compound  space group  case  theory  remark  result
Mg-W-Ir compound MgW4Ir5  P4/mmm, no. 123  -  HISS  -  theoretical VBM–CBM gap 0.00 eV
scandium zirconium sulfide ScZrS  P4/nmm, no. 129  (100) slab, 7.2 Å slab  r²SCAN  -  ⟨dNN⟩ 2.545 Å; slab thickness d between the centres of the outermost atoms 5.772 Å; separation of the closest pair of atoms 2.475 Å
CaB4O7  Pmn21  Zn substituting for B (site 2 of 2), 1 in 16  PBEsol+D3  -  total spin magnetic moment of the cell 1 μ_B; maximum local spin moment 0.324 μ_B
Rh-Ni compound Rh7Ni2  P-31m, no. 162  -  r²SCAN  -  density of states within about 0.2 eV of the Fermi energy 1.300 states/eV per atom; DOS spin polarization near EF 3.65 %; maximum local spin moment 0.949 μ_B
Rb2KMnF6  I4/m  S substituting for F (4-fold site), 1 in 18  WC  -  total spin magnetic moment of the cell 11 μ_B; maximum local spin moment 3.619 μ_B
MgRhSb  F-43m  (110) surface, 8.7 Å film  r2SCAN+SOC  -  density of states within about 0.2 eV of the Fermi energy 0.542 states/eV per atom
NbMo2SSe5  Cm  -  r2SCAN+D3(BJ)  -  enthalpy of formation -0.88 eV per atom
francium sodium bromide Fr2Na3Br5  C2/m, no. 12  (010) slab, 9.3 Å slab  PBEsol  -  theoretical VBM–CBM gap 3.61 eV
Cs2CuAuBr6  I4/mmm  (100) surface, 7.5 Å film  HSE06  -  surface energy 0.08 J/m²
potassium rhenium bromide KReBr6  R-3, no. 148  point defect Mn_Re, 1/4 substitution  PBEsol  doubtful  total spin magnetic moment of the cell 8.002 μ_B; maximum local spin moment 2.947 μ_B
Zr-Ni-Cu compound Zr2NiCu  P2_1/m, no. 11  (001) slab, 5.9 Å slab  vdW-DF3-opt1  -  density of states within about 0.2 eV of the Fermi energy 1.159 states/eV per atom
cobalt germanide Co3Ge2  R-3m, no. 166  (10-11) slab, 12.5 Å slab  r²SCAN  -  density of states within about 0.2 eV of the Fermi energy 0.604 states/eV per atom; DOS spin polarization near EF -24.88 %; maximum local spin moment 1.888 μ_B